Simulation summary

formula  case  theory  remark  result
InGaZnO4 (R3m) with B on 25% of the Zn sites (3.1×10²¹ cm⁻³)  crystal with Ga and Zn in separate layers, periodic array of neutral dopants, at the undoped r2SCAN lattice, site symmetry m, no spin-orbit coupling  LAK on r2SCAN geometries  not checked against measurements; the host is distorted throughout the cell; another form is close in energy, and other methods may prefer it  shift of the conduction band minimum on doping, referenced to the host atomic cores -0.117 eV; conduction-band-edge spectral weight after doping 93 %; CBM weight on B 1.0 %
cubic BN (F-43m) containing 2.7×10²¹ cm⁻³ substitutional Zn on B sites (3.12% site fraction)  periodic dopants in charge state q = 0, undoped lattice parameters from r2SCAN, w/o SOC  HSE06 on r2SCAN geometries  not checked against measurements; its carriers are neither clearly free nor bound  shift of the conduction band minimum on doping, referenced to the host atomic cores 0.108 eV; conduction-band-edge spectral weight after doping 96 %; CBM weight on Zn 4.4 %
heavily Tl-doped 4H-SiC (P6_3mc) with 2.78% substitution on the Si sublattice (1.3×10²¹ cm⁻³)  r2SCAN cell dimensions of the dopant-free crystal, periodic neutral dopants, h site 4-fold coordinated by C, local point group 3m, spin-orbit effects excluded  LAK on r2SCAN geometries  not checked against measurements; another form is close in energy, and other methods may prefer it  shift of the conduction band minimum on doping, referenced to the host atomic cores 0.101 eV; conduction-band-edge spectral weight after doping 95 %; CBM weight on Tl 1.4 %; minority-minus-majority spin splitting of the conduction band minimum (CBM) 0.008 eV
heavily Ca-doped GaN (P6₃mc) at a doping level of 6.1×10²⁰ cm⁻³ (1.39% of Ga replaced)  periodic dopants in charge state q = 0, undoped lattice parameters from r2SCAN, w/o SOC  LAK on r2SCAN geometries  not checked against measurements; its carriers are neither clearly free nor bound  shift of the conduction band minimum on doping, referenced to the host atomic cores 0.048 eV; conduction-band-edge spectral weight after doping 98 %; CBM weight on Ca 0.1 %; minority-minus-majority spin splitting of the conduction band minimum (CBM) 0.007 eV
diamond (Fd-3m) with Tl on 1.56% of the C sites (2.8×10²¹ cm⁻³)  periodic array of neutral dopants, at the undoped r2SCAN lattice, no spin-orbit coupling  TASK on r2SCAN geometries  not checked against measurements  shift of the conduction band minimum on doping, referenced to the host atomic cores 0.041 eV; conduction-band-edge spectral weight after doping 86 %; CBM weight on Tl 2.9 %; minority-minus-majority spin splitting of the conduction band minimum (CBM) 0.024 eV
V-doped Si (Fd-3m, 7.7×10²⁰ cm⁻³, 1.56 at.% substitutional V)  periodic dopants in charge state q = 0, undoped lattice parameters from r2SCAN, w/o SOC  r2SCAN meta-GGA  not checked against measurements; its carriers are neither clearly free nor bound  shift of the conduction band minimum on doping, referenced to the host atomic cores 0.069 eV; conduction-band-edge spectral weight after doping 82 %; CBM weight on V 9.6 %; minority-minus-majority spin splitting of the conduction band minimum (CBM) -0.032 eV
2H-MoTe2 (P63/mmc) with P on 1% of the Te sites (2.6×10²⁰ cm⁻³)  bulk layered crystal, periodic array of neutral dopants, at the undoped r2SCAN+rVV10 lattice, no spin-orbit coupling  r2SCAN on r2SCAN+rVV10 geometries  not checked against measurements  shift of the conduction band minimum on doping, referenced to the host atomic cores 0.016 eV; conduction-band-edge spectral weight after doping 98 %; CBM weight on P 0.1 %; minority-minus-majority spin splitting of the conduction band minimum (CBM) 0.009 eV
P-doped In2O3 (Ia-3, 6.25% of In sites substituted, 1.9×10²¹ cm⁻³)  charge-neutral periodic doping, site bonded to 6 oxygen atoms, cell fixed to the undoped r2SCAN lattice, dopant site symmetry 2, no spin-orbit interaction  LAK on r2SCAN geometries  not checked against measurements; the host is distorted throughout the cell  shift of the conduction band minimum on doping, referenced to the host atomic cores -0.241 eV; conduction-band-edge spectral weight after doping 84 %; CBM weight on P 1.2 %